Calculated properties

| compound | space group | case | functional | remark | result |
|---|---|---|---|---|---|
| WMoS<sub>2</sub>Se<sub>2</sub> | Cm, monoclinic | - | r2SCAN+D3(BJ) | - | lowest optical phonon frequency at Γ (imaginary shown as negative) 120.0 cm^-1; ε<sub>∞</sub> (isotropic average) 12.06; mean long-wavelength refractive index 3.472 |
| SiGe | P-6m2, hexagonal | -1.5% equibiaxial strain in (10-10) | AM05 | - | lowest optical phonon frequency at Γ (imaginary shown as negative) 64.64 cm^-1 |
| half-Heusler YNiBi | F-43m, cubic | +1.5% equibiaxial strain in (001) | r2SCAN+rVV10 | - | lowest optical phonon frequency at Γ (imaginary shown as negative) 141.7 cm^-1 |
| AlZrCN | P4/mmm, tetragonal | - | DFT (PBE) | - | lowest optical phonon frequency at Γ (imaginary shown as negative) 24.18 cm^-1 |
| L12 Ti<sub>3</sub>Al | - | - | MACE-MPA-0 (machine-learned potential) | - | lowest optical phonon frequency at Γ (imaginary shown as negative) 203.3 cm^-1 |
| TaMo | Cmmm, orthorhombic | +2.25% equibiaxial strain in (100) | EAM (force field) | - | lowest optical phonon frequency at Γ (imaginary shown as negative) 107.1 cm^-1 |
| Se | P3<sub>1</sub>21, trigonal | - | DFT-LDA | - | lowest optical phonon frequency at Γ (imaginary shown as negative) 136.2 cm^-1 |
| alpha-cristobalite SiO2 | P41212 | at 6 GPa | DFT (PBEsol) | - | lowest optical phonon frequency at Γ (imaginary shown as negative) 89.78 cm^-1 |
| CePdSn | F-43m, cubic | - | DFT-LDA | - | lowest optical phonon frequency at Γ (imaginary shown as negative) 122.5 cm^-1 |
| Pb<sub>2</sub>HfTiO<sub>6</sub> | P4mm, tetragonal | - | MACE-MPA-0 (machine-learned potential) | - | lowest optical phonon frequency at Γ (imaginary shown as negative) 18.26 cm^-1 |
| C11b WSi<sub>2</sub> | - | ε_[001] = -2.4%, uniaxial | DFT (PBE) | - | lowest optical phonon frequency at Γ (imaginary shown as negative) 254.1 cm^-1 |
| CdHgZnTe3 | P3m1 | - | DFT (PBE) | - | lowest optical phonon frequency at Γ (imaginary shown as negative) 22.35 cm^-1 |
| Ag<sub>3</sub>SBr | R3, rhombohedral | - | DFT-LDA | - | lowest optical phonon frequency at Γ (imaginary shown as negative) 62.31 cm^-1 |
| rocksalt CdS | Fm-3m, cubic | +1.5% equibiaxial strain in (001) | DFT (PBEsol) | - | lowest optical phonon frequency at Γ (imaginary shown as negative) 108.8 cm^-1 |
| PbLa<sub>3</sub>As<sub>3</sub>S | P-6m2, hexagonal | - | DFT (PBEsol) | - | lowest optical phonon frequency at Γ (imaginary shown as negative) -97.04 cm^-1 |
| AlCu<sub>2</sub>InO<sub>4</sub> | P-3m1, trigonal | -0.8% equibiaxial strain in (0001) | DFT (PBEsol) | - | lowest optical phonon frequency at Γ (imaginary shown as negative) 49.00 cm^-1 |
| NiHgAsBr | P3m1, trigonal | - | SevenNet-l3i5 (machine-learned potential) | doubtful: it relaxed to a cell whose proportions differ from the given one's by over 8% | lowest optical phonon frequency at Γ (imaginary shown as negative) 22.20 cm^-1 |
| Al<sub>2</sub>O<sub>3</sub> | R3m, rhombohedral | - | r2SCAN meta-GGA | - | lowest optical phonon frequency at Γ (imaginary shown as negative) 232.2 cm^-1 |
| CsRbSnBr6 | F-43m | - | PBE+D3(BJ) | - | lowest optical phonon frequency at Γ (imaginary shown as negative) 19.14 cm^-1 |
| cubic Ni<sub>4</sub>N | - | - | DFT-LDA | - | lowest optical phonon frequency at Γ (imaginary shown as negative) 105.9 cm^-1 |
| Ni<sub>2</sub>SSe | R-3m, rhombohedral | - | vdW-DF | - | lowest optical phonon frequency at Γ (imaginary shown as negative) 50.75 cm^-1 |
| L12 Co<sub>3</sub>Pt | - | 20 GPa | r2SCAN meta-GGA | - | lowest optical phonon frequency at Γ (imaginary shown as negative) 128.3 cm^-1 |
| Y<sub>2</sub>NiSi<sub>3</sub> | P-6m2, hexagonal | - | PET-OMat-S (machine-learned potential) | - | lowest optical phonon frequency at Γ (imaginary shown as negative) 100.9 cm^-1 |
| PbCdSeTe | R3m, rhombohedral | ε_[0001] = -1.6%, uniaxial | PET-OMat-S (machine-learned potential) | - | lowest optical phonon frequency at Γ (imaginary shown as negative) 46.26 cm^-1 |